Formula	Symmetry	System	Theory	Remark	Substitution energy E_sub [eV]
CaGa6Ni	P4/mmm	substitutional indium impurity at the gallium site (InGa) (9-fold site), 1 out of 24	HSE06 hybrid DFT	-	0.4
Ag2AsCuS4	I-4	substitutional lead impurity at the silver site (PbAg) (site 1 of 2), 1 out of 8	r2SCAN meta-GGA	-	0.6
Cd2MgSeTe2	Imm2	substitutional mercury impurity at the cadmium site (HgCd) (next to 2 Se and 2 Te), 1 out of 10	PET-OMat-S (machine-learned potential)	-	0.7
C4Ta3Zr	Pmmm	substitutional titanium impurity at the zirconium site (TiZr), 1 out of 4	mBEEF	doubtful: it includes the strain energy of another functional's geometry	-0.1
LaY3Ga4	P4/mmm	Al substituting for Ga, 1 in 16	HSE06 hybrid DFT	-	0.4
Co7Ga	Fm-3m	substitutional lead impurity at the gallium site (PbGa), 1 out of 4	DFT (PBEsol)	-	2.6
Hg6SSe5	C2	substitutional antimony impurity at the selenium site (SbSe) (site 2 of 3), 1 out of 15	r2SCAN+rVV10	doubtful: it includes the strain energy of another functional's geometry	1.3
Hf2N3Y	C2/m	substitutional carbon impurity at the nitrogen site (CN) (site 1 of 2), 1 out of 15	MACE-MPA-0 (machine-learned potential)	-	1.6
Cd5S2Se4Zn	Cm	substitutional antimony impurity at the selenium site (SbSe) (site 3 of 4), 1 out of 12	PET-OMat-S (machine-learned potential)	-	2.1
Ti2C	I41/amd	Ta substituting for Ti, 1 in 16	DFT-LDA	doubtful: it includes the strain energy of another functional's geometry	0.2
La3O3Sb	P-1	substitutional germanium impurity at the antimony site (GeSb), 1 out of 4	DFT-LDA	doubtful: it includes the strain energy of another functional's geometry	1.3
Ba2O6SrW	C2/m	substitutional selenium impurity at the oxygen site (SeO) (5-fold site), 1 out of 24	MS1	doubtful: it includes the strain energy of another functional's geometry	3.6
GaSe	P-6m2	Li substituting for Se (site 1 of 2), 1 in 16	rVV10	doubtful	1.7
Ba5Bi2OTe	P4/mmm	substitutional iodine impurity at the tellurium site (ITe), 1 out of 4	DFT (PBEsol)	doubtful	0.1
Al6Ge5	R-3c	Br substituting for Ge (4-fold site), 1 in 20	DFT (PBEsol)	-	0.9
Cd4S4SeZn	Imm2	substitutional mercury impurity at the cadmium site (HgCd) (site 4 of 4), 1 out of 12	HSE06 hybrid DFT	-	1.1